Simulation summary

Formula; Space group; Method; Result
LaCo2GeP; I4mm; DFT-r2SCAN; "d ln M/d ln V 0.97; bulk modulus B 106 GPa"
Y2Pd3ZnGa4; P-4m2; DFT-r2SCAN; "average QTAIM atomic volume of Y 16.2 Å^3; average QTAIM atomic volume of Pd 22.5 Å^3; average QTAIM atomic volume of Zn 16.1 Å^3; average QTAIM atomic volume of Ga 16.7 Å^3"